{"compound": "corundum-type Ti2O3", "space_group": "R-3c", "system": "(11-20) surface", "method": "r2SCAN", "surface energy [J m⁻²]": 1.45}
{"compound": "orthorhombic Zn3O(SO4)2 (zinc oxysulfate)", "space_group": "No. 63", "method": "HSE06", "theoretical minimum direct band gap [eV]": 5.60, "D_calc [g cm⁻³]": 3.81, "formation energy ΔEcp relative to the most competing phases [meV per atom]": 13}
{"compound": "monoclinic Bi7Al8W(BO3)16", "space_group": "No. 5", "method": "r2SCAN", "V/N [A^3/atom]": 13.3}
{"compound": "orthorhombic Rb2SnO3 (rubidium stannate)", "space_group": "No. 63", "method": "HSE06+D3", "theoretical Eg [eV]": 4.14}